InP (F-43m), ordered alloy with Sn on 1 of 8 In sites, neutral In7SnP8 cell of symmetry F-43m, in shear on (111) along [11-2], other stresses relaxed
functional: r2SCAN
normal strain εn across the shear plane at γ = 21%: 0.3 %
normal strain εn across the shear plane at γ = 24.5%: 0.0 %
normal strain εn across the shear plane at γ = 28%: -0.4 %
normal strain εn across the shear plane at γ = 31.5%: -0.8 %
normal strain εn across the shear plane at γ = 35%: -1.3 %
normal strain εn across the shear plane at γ = 38.5%: -1.8 %